Cs2Rb2Cl3Br in Pmm2, neutral rubidium self-interstitial (Rb_{i}), biaxially strained by +0.8% in the (100) plane (tetragonal {110}), cell of 32 atoms by HSE → theoretical largest spacing between adjacent energy levels near the Fermi level 5.203 eV, theoretical E_LUMO − E_HOMO 0.000 eV, maximum spin magnetic moment on a single atom 0.025 Bohr magnetons
zinc blende GaN, phosphorus dopant on a nitrogen site (PN), sublattice concentration 1/16 by HSE06@PBE → theoretical largest spacing between adjacent energy levels near the Fermi level 2.454 eV, theoretical E_LUMO − E_HOMO 2.454 eV [measured: undoped GaN (zincblende, F-43m): band gap = 3.3 eV (0 K, direct)]
MgInAlO4 in R3m, neutral aluminum self-interstitial (Al_{i}), supercell of 28 atoms by r²SCAN → theoretical largest spacing between adjacent energy levels near the Fermi level 2.494 eV, theoretical E_LUMO − E_HOMO 0.000 eV
ordered AlAs0.5P0.5 in P-4m2 by PBE+D3(BJ) → theoretical largest spacing between adjacent energy levels near the Fermi level 1.245 eV, theoretical E_LUMO − E_HOMO 1.245 eV
Cs2BiSbO4 in C2, nitrogen dopant on an oxygen site (NO) (next to 1 Sb), N doping level: 25% by GGA-PBEsol → theoretical largest spacing between adjacent energy levels near the Fermi level 1.462 eV, theoretical E_LUMO − E_HOMO 0.000 eV
Bi5SbSeTe8, two-dimensional (2D) nanosheet by HSEsol → theoretical largest spacing between adjacent energy levels near the Fermi level 1.242 eV, theoretical E_LUMO − E_HOMO 1.242 eV
PtSe2, two-dimensional (2D) nanosheet by GGA-PBE → theoretical largest spacing between adjacent energy levels near the Fermi level 1.392 eV, theoretical E_LUMO − E_HOMO 1.392 eV
ZnCr2O2Se2 in Cm by HSE → theoretical largest spacing between adjacent energy levels near the Fermi level 1.445 eV, theoretical E_LUMO − E_HOMO 1.445 eV, maximum spin magnetic moment on a single atom 2.648 Bohr magnetons